With LAK, we obtain for the (100) surface plane of Al2S3 [C2/m] (22.3 Å thick film) (remark: doubtful: it includes the strain energy of another functional's geometry) a surface energy of 0.20 J m-2.
Calculations on P(O) (site 1 of 2) in La3YO6 [R-3] (on 1 of 24 sublattice sites) with MS0 (remark: doubtful: it includes the strain energy of another functional's geometry) yield a ΔE_sub of 7.08 eV.
Calculations on Ag2Te2S [C2/m] with r2SCAN (remark: without LO-TO splitting) yield an ω_max(Γ) of 308 cm^-1.
Calculations on the (001) surface plane of Pd2Ni [I4/mmm] (10.9 Å thick film) with r2SCAN yield a workfunction of 4.89 eV.
Calculations on V(S)^{0} (site 3 of 4) in TaNb2WS8 [Imm2] (24 atoms per supercell, pure elements as reference) with r2SCAN+D3(BJ)-ATM yield a formation enthalpy of 2.56 eV.
Calculations on Sb substituting for Sn in HfPd9Sn2 [P4/mmm] (1 in 4) with r2SCAN yield an a of 3.997 Å, a c lattice constant of 12.00 Å, an average distance from the dopant site to its 12 nearest neighbors of 2.841 Å and an atomic volume change ΔΩ/Ω_0 of 0.162 %.
With HISS+SOC, we obtain for LiLa2TaO6 [R-3] a calculated band-gap energy of 6.49 eV.
Calculations on NiHfP2 [P4/nmm] with OFR2 (remark: doubtful: the average over energy may be far from the value at the Fermi level itself, and can even change the other way) yield a D(E) averaged from about 0.4 eV below to about 0.4 eV above E_F of 0.513 states/eV per atom.
With r2SCAN+SOC, we obtain for Sb substituting for As in Sr2Ru2As2N [C2/m] (1 in 8) (remark: doubtful: it includes the strain energy of another functional's geometry) a ΔE_sub of 0.69 eV.
With PBEsol, we obtain for V(Sn)^{0} in RuSn [Pm-3m] (32-site supercell) (remark: doubtful) a cell spin magnetic moment of 0.229 μB and a maximum local spin moment of 0.015 μB.
With r2SCAN+rVV10, we obtain for the (111) surface plane of Cu3Au-type TiIr3 (6.6 Å thick film) a workfunction of 5.21 eV.
With PBEsol, we obtain for Ag(Pt) in Nb2Mn3Pt [R-3m] (on 1 of 4 sublattice sites) a ΔE_sub of 2.44 eV.
With r2SCAN, we obtain for Cr(Ag) in delafossite AgInO2 (x_Cr = 25%) a cell spin magnetic moment of 4.907 μB.
Calculations on MnFeCo6Ga4 [I4/mmm] with PBEsol yield an energy of mixing ΔE_mix (reference states: FeCo3Ga2 and MnCo3Ga2, both in space group P4/mmm) of -2.235 meV per atom.
With HSE06, we obtain for the (001) surface plane of TlCO2H [Pnna] (8.7 Å thick film) a calculated band-gap energy of 4.22 eV.
Calculations on a neutral Al-on-Te antisite in Al2SnTe [I-42d] (32-atom cell) with PBEsol+D3(BJ) (remark: doubtful: the moment doesn't fit the electron count, so bands are partly filled on this k-mesh) yield a calculated largest eigenvalue gap in the neighborhood of the Fermi level of 0.312 eV and a calculated energy gap between occupied and unoccupied states of 0.000 eV.
Calculations on In(Cd) in ordered Cd0.25Hg0.75Se [I-42m] (on 1 of 4 sublattice sites) with N12 yield a ΔE_sub of 0.22 eV.
With PBEsol, we obtain for ordered W0.625Mo0.375 [P4/mmm] (remark: doubtful) a D(E) averaged from about 0.2 eV below to about 0.2 eV above E_F of 0.476 states/eV per atom.
With BLYP, we obtain for a neutral P-on-Mn antisite in MnPdP [P31m] (27-atom cell, from the pure elements) (remark: doubtful: it includes the strain energy of another functional's geometry) a formation enthalpy of 2.86 eV.
With EAM (force field), we obtain for the (10-10) surface plane of FeCo3Pd2 [P-3m1] (4.5 Å thick film) a surface energy of 1.84 J m-2.
Calculations on V(Al)^{0} (next to 8 Al, 1 Ca and 5 Ni) in CaNi5Al7 [Imm2] (26-site supercell) with HSE03 yield a D(E) averaged from about 0.4 eV below to about 0.4 eV above E_F of 0.370 states/eV per atom.
Calculations on Ni(Fe) in FeMnAl2 [P4/mmm] (on 1 of 8 sublattice sites) with PBEsol yield a ΔE_sub of -0.73 eV.
With HSE06, we obtain for Mg substituting for Pd in TaPd [P4/nmm] (1 in 16) a D(E) averaged from about 0.4 eV below to about 0.4 eV above E_F of 0.456 states/eV per atom.
With SG4, we obtain for Pb(In) (16-fold site) in In6Al7 [R-3m] (on 1 of 24 sublattice sites) (remark: doubtful) a D(E) averaged from about 0.4 eV below to about 0.4 eV above E_F of 0.423 states/eV per atom.
Calculations on V(Mo)^{0} in ZrTiMoPd [F-43m] (32 atoms per supercell, pure elements as reference) with HSE06 (remark: doubtful: it includes the strain energy of another functional's geometry) yield a formation enthalpy of 0.99 eV.
Calculations on ZrNiSi2 [Cmcm] with HSE06 yield a D(E) averaged from about 0.2 eV below to about 0.2 eV above E_F of 0.156 states/eV per atom.
Calculations on Ta(Mo) in TiVMo2O10 [P4] (on 1 of 4 sublattice sites) with r2SCAN yield an a of 6.719 Å, a c lattice constant of 4.086 Å, an average distance from the dopant site to its 4 nearest neighbors of 1.850 Å and an atomic volume change ΔΩ/Ω_0 of 0.583 %.
With r2SCAN, we obtain for the (10-10) surface plane of MnGe [P6/mmm] (11.6 Å thick film) a D(E) averaged from about 0.2 eV below to about 0.2 eV above E_F of 0.441 states/eV per atom, an electron spin polarization in an energy window around E_F of -5.71 % and a maximum local spin moment of 3.150 μB.
Calculations on Rb3PtH5 [P4/mbm] with r2SCAN yield an a of 7.729 Å and a c lattice constant of 5.958 Å.
With PBEsol, we obtain for the (10-10) surface plane of Y2RuFe3 [P63/mmc] (4.4 Å thick film) an average nearest-neighbor distance ⟨d_NN⟩ of 2.523 Å, a separation of the film's two opposite outermost atomic planes of 3.196 Å and a shortest interatomic distance d_min of 2.239 Å.
With PBEsol, we obtain for Mn7FeB8 [Cm] an atomic volume of 8.1 Å³ per atom.
With HSE06, we obtain for the (010) surface plane of Ti4CoAl3 [Cm] (6.0 Å thick film) (remark: doubtful: the cells may differ in a second way, such as a distortion that only some of them made, so their differences needn't come from the stated change) a workfunction of 3.88 eV.